DFT results

Within r2SCAN+U, copper molybdate-III (P-1, no. 2) is found to have a magnetization M of 0.00 μB/atom.
BeMgO<sub>2</sub> (I-42d, no. 122) was studied in a fit to the RPA's screening (on r2SCAN's bands), where its inverse screening length μ equals 1.45 Å⁻¹.
Within r2SCAN+rVV10, β-In2Se3 (R-3m) is found to have a ρ of 5.63 g/cm3, a signed distance to the hull of all other phases (positive above) of 35 meV per atom and an atomization energy per atom of 3.32 eV per atom. Measurements on In2Se3 (hexagonal) find a density of 5.8 g/cm³ (298 K). Measurements on In2Se3 (phase not stated) find a cohesive energy of 3.05 eV per atom (heats of formation).
Within r2SCAN, a Cr<sub>2</sub>FeTe<sub>4</sub>(40-1) slab (C2/m, no. 12) is found to have a surface energy of 0.37 J/m^2.
Within Boltzmann equation in PET-MAD, on a structure that the potential relaxed and DFT didn't, ZnHfN2 (P3m1) (temperature: 300) is found to have an average lattice thermal conductivity at 300 K from the Boltzmann transport equation with a machine-learned potential of 11.47 W/m·K, a maximum directional lattice thermal conductivity κ<sub>lat</sub> at T = 300 K (BTE with MLIP force constants) of 12.30 W/m·K, a lowest principal lattice thermal conductivity (LTC) at 300 K from a phonon BTE calculation with a machine learning potential (MLP) of 9.82 W/m·K, a lattice thermal conductivity anisotropy ratio κ<sub>max</sub>/κ<sub>min</sub> at 300 K (BTE, machine-learned potential) of 1.25, a directionally averaged lattice thermal conductivity κ<sub>L</sub> of the isotopically pure crystal at 300 K from the phonon BTE with an ML potential of 11.64 W/m·K and a mode-averaged relative phonon linewidth ⟨Γ/ω⟩ (MLFF + BTE, 300 K) of 2.83 %.
Within r2SCAN+rVV10, InK<sub>3</sub>P<sub>2</sub> (Ibam, no. 72) (temperature: 300) is found to have a κ<sub>L</sub>,c(300 K) from DFT (r2SCAN) + phonon BTE of 1.31 W/m·K.
Sr2SiO4 (Pnma) was studied in Boltzmann equation in r2SCAN, where its ratio of coherence conductivity κ<sub>c</sub> to total lattice thermal conductivity κ<sub>L</sub> at 300 K (BTE with the r2SCAN functional) equals 7.00 %, its anisotropy factor κ<sub>lat</sub>(max)/κ<sub>lat</sub>(min) at T = 300 K from the BTE with the r2SCAN meta-GGA equals 1.46, its 300 K lattice thermal conductivity (LTC) in the lowest-κ direction from r2SCAN Boltzmann transport calculations equals 3.01 W/m·K, its mean fractional phonon linewidth ⟨Γ/ω⟩ at T = 300 K from r²SCAN equals 1.9 % and its orientationally averaged κ<sub>lat</sub> at 300 K from r2SCAN equals 3.88 W/m·K.
Within AMSET without the carriers' screening of phonons (r2SCAN's bands fitted to HSE06's, with spin-orbit coupling), HgZnGeTe4 (I-4) (temperature: 600, bands: hse06, carriers: electrons, doping: 19) is found to have a thermoelectric power from AMSET for 10¹⁹ electrons/cm³ at 600 K of -419 μV/K, an AMSET-calculated power factor (PF) at 600 K, maximised over electron concentration of 12.2 μW/(cm K²), an AMSET power factor at 600 K and optimal electron doping along the most favourable axis of 16.7 μW/(cm K²), an AMSET peak σS² along the most favourable axis divided by σS² along the least favourable axis at equal n-type doping and 600 K of 4.9 and a ZT at optimal n-type doping (T = 600 K, assumed κ<sub>L</sub>) of 0.55.
Within r2SCAN, OsTiW<sub>2</sub> (F-43m, no. 216) is found to have a volume per atom of 15.3 Å³ per atom.
Ti2CH2 (P-3m1) was studied in r2SCAN, where its lowest principal value of ρ<sub>e</sub>-ph at 300 K from r2SCAN with any correction for spin-orbit interaction equals 12.90 μΩ-cm.
Within AMSET without the carriers' screening of phonons (r2SCAN's bands fitted to HSE06's, with spin-orbit coupling), molybdenum ditelluride (R-3m, no. 166) (temperature: 600, bands: hse06, carriers: electrons, doping: 19) is found to have an n-type carrier mobility at 600 K computed with AMSET of 141 cm²/Vs, a μ<sub>e</sub> (AMSET, 600 K, second-best axis) of 147 cm²/Vs, a relative contribution of polar optical phonons to electron scattering in the pure crystal at 600 K of 78 %, an intrinsic electron–polar-phonon scattering rate at 600 K of 14.1 per ps, an electron mobility at n = 10¹⁹ cm⁻³ and 600 K (AMSET) of 76 cm²/Vs and an electrical conductivity σ calculated with AMSET for 10¹⁹ cm⁻³ electron doping at 600 K of 123 S/cm.
Within r2SCAN, CoNaO<sub>6</sub>SmTa (Pmn2<sub>1</sub>, no. 31) (remark: without LO-TO splitting) is found to have an ω<sub>max</sub>(Γ) of 933 1/cm.
a B2 W<sub>0.5</sub>Mo<sub>0.5</sub>(110) slab was studied in r2SCAN, where its work function equals 4.70 eV.
Within r2SCAN, Ga<sub>3</sub>MgN<sub>5</sub>Zr (R3m, no. 160) is found to have a ρ of 5.50 g/cm3, a signed distance to the hull of all other phases (positive above) of 65 meV per atom and an atomization energy per atom of 4.96 eV per atom.
IrScTe (F-43m, no. 216) was studied in HSE06, where its magnetization M equals 0.00 μB/atom.
Within r2SCAN, F<sub>3</sub>GaMg (Pm-3m, no. 221) is found to have an enthalpy of formation of -2.90 eV per atom.
ordered Sr<sub>0.5</sub>Ca<sub>0.5</sub>O<sub>2</sub> (C2/m, no. 12) (gap: HSE06, wavelength: 589, thickness: 500) was studied in r2SCAN with independent particles and HSE06's gap, at 589 nm, where its real part of the refractive index at 589 nm (provided the direct gap exceeds the photon energy) equals 1.78 and its double refraction at 589 nm (if that is longer than the direct-gap wavelength) equals 0.179.
Within r2SCAN+rVV10, a Cs<sub>2</sub>Se<sub>2</sub>Te(112) slab (Cmc2<sub>1</sub>, no. 36) is found to have a surface energy of 0.30 J/m^2.
Within r2SCAN, half-Heusler BiPtSc is found to have a volume per atom of 22.8 Å³ per atom.
B<sub>2</sub>Hf<sub>2</sub>N (R-3m, no. 166) was studied in r2SCAN, where its enthalpy of formation equals -1.36 eV per atom.
Al<sub>3</sub>Mg (P4/mmm, no. 123) was studied in r2SCAN, where its calculated energy gap equals 0.00 eV.
a Ru<sub>2</sub>S<sub>4</sub>Si(310) slab (Fd-3m, no. 227) was studied in r2SCAN, where its work function equals 5.20 eV.
Within r2SCAN, Ag<sub>3</sub>Al<sub>3</sub>Zn<sub>5</sub> (P3m1, no. 156) is found to have a ρ(300 K) for 8 nm × 8 nm wire from r2SCAN of 22.2 μΩ-cm.
Within HSE06, EuMgO<sub>8</sub>Si<sub>2</sub>Sr<sub>2</sub> (P-1, no. 2) is found to have a calculated energy gap of 2.97 eV.